Calculated properties

At the r2SCAN meta-GGA level, Sc₇S [Cmcm] shows a mean Bader charge (S) of -1.81 e.

According to r2SCAN meta-GGA, MnFe₈ [I4/mmm] has a states at the Fermi level per eV per atom of its element (Mn 3d) of 0.51 and a states at the Fermi level per eV per atom of its element (Fe 3d) of 0.61.

At the r²SCAN+U level, SrPu(PO4)2 [C2/m] shows an electrons per atom (filled shells, O 2p) of 5.0 and a band centre from the valence band top (filled shells, O 2p) of -2.70 eV.

At the r2SCAN meta-GGA level, Mg5Ga5Al2 [C2/m] shows a resistivity times mean free path along worst axis of 12.4 ×10⁻¹⁶ Ω m².

According to r2SCAN meta-GGA, La₂Rh₂Au₃ [C2/m] has a resistivity times mean free path along worst axis of 29.9 ×10⁻¹⁶ Ω m².

At the r²SCAN shifted to the HSE06 gap level, Ca2Ti6O11N2 [Cm] shows a refractive index at long wavelengths of 2.25, an electronic permittivity of 5.06, a refractive index at 589 nm of 2.34, a birefringence at long wavelengths of 0.186, a birefringence at 589 nm of 0.229 and a Abbe number of 17.

According to r2SCAN meta-GGA, Ca₂NiSi₂ [C2/m] has a plasma frequency of 3.57 eV, a rms Fermi velocity of 4.29 ×10⁵ m/s, a resistivity times mean free path of 17.9 ×10⁻¹⁶ Ω m², a lowest plasma frequency of 2.34 eV, a highest plasma frequency of 4.64 eV and a resistivity times mean free path along best axis of 11.2 ×10⁻¹⁶ Ω m².

According to r²SCAN+U, CeZrV₂O₆ [R3] has an energy above hull of 66 meV/atom and a density of 5.83 g/cm³.

At the HSE06 hybrid DFT level, PdGeTeO₆ [P-31c] shows a calculated least direct gap of 3.45 eV.

According to r2SCAN meta-GGA, Ca6Si2ON [Fm-3m] has a permittivity at 633 nm (ε1) of 7.6 and a permittivity at 633 nm (ε2) of 2.0.

According to r2SCAN meta-GGA, SrPdAl3 [Pnma] has a states at the Fermi level of 0.34 per eV per atom.

According to r2SCAN meta-GGA, TiNb2Ge6 [C222] has a volume of 16.0 Å³ per atom.